Task: estimate the PBEsol on HSE06 geometries result for an oxygen divacancy (VO–VO) in orthorhombic hafnium oxide (HfO<sub>2</sub>) (space group Pca2<sub>1</sub>) (charge -1, spin 1/2, on the O site with 4 Hf at a mean 2.18 Å and the O site with 4 Hf at a mean 2.18 Å, about C1 symmetry, nucleus: Hf with 5 O at 2.04 to 2.26 Å, 3.26 Å from the atom with the most spin) (remark: this charge is never the stable one; the electron may be partly the host's own).
Answer: spin-up minus spin-down electron count in the atom's Voronoi cell 0.117 electrons

Q: What does PBEsol on HSE06 geometries give for a substitutional Pt impurity at the Si site (PtSi) in beta-N<sub>4</sub>Si<sub>3</sub> (space group P6<sub>3</sub>/m) (charge +1, spin 1/2, about Cs symmetry, nucleus: Pt with 4 N at 1.84 to 2.00 Å, part of the defect and with the most spin)?
A: The spin-up minus spin-down electron count in the atom's Voronoi cell is 0.354 electrons.